Calculated properties

compound  symmetry  case  method  result
Ga6In2Se5S3  P3m1  -2.25% (0001) biaxial strain  PBE+D3(BJ)  energy relative to the unstrained structure 9.266 meV per atom; mean in-plane stress (negative in compression) -2.650 GPa
Cd2Hg2S3Se  P3m1  -1% (11-20) biaxial strain  Stillinger-Weber (force field)  energy relative to the unstrained structure 1.821 meV per atom; mean in-plane stress (negative in compression) -1.149 GPa
Al4WTi  Amm2  +2% uniaxial strain parallel to [001]  MACE-MPA-0 (machine-learned potential)  energy relative to the unstrained structure 2.368 meV per atom; uniaxial stress (+ tensile, − compressive) 2.534 GPa
Zn5HgS4Se2  Cm  +1% (001) biaxial strain  SevenNet-0+D3(BJ) (machine-learned potential)  energy relative to the unstrained structure 1.561 meV per atom; mean in-plane stress (negative in compression) 1.148 GPa
Ag  R-3m  -3% uniaxial strain along [1-100]  PET-OMAD-S (machine-learned potential)  energy relative to the unstrained structure 6.166 meV per atom; uniaxial stress (+ tensile, − compressive) -3.607 GPa
Mg2Zn3CdO6  Cm  +3% uniaxial strain along [010], other dimensions held  SevenNet-0+D3(BJ) (machine-learned potential)  energy relative to the unstrained structure 6.098 meV per atom; uniaxial stress (+ tensile, − compressive) 5.031 GPa
ordered GaSe0.5S0.5  P3m1  +2% uniaxial strain parallel to [1-100]  SevenNet-l3i5+D3(BJ) (machine-learned potential)  energy relative to the unstrained structure 2.045 meV per atom; uniaxial stress (+ tensile, − compressive) 1.429 GPa
ZrSn2GeSi2N8  Pm  -3% uniaxial strain along [001]  DFT-PBE  energy relative to the unstrained structure 3.657 meV per atom; uniaxial stress (+ tensile, − compressive) -2.438 GPa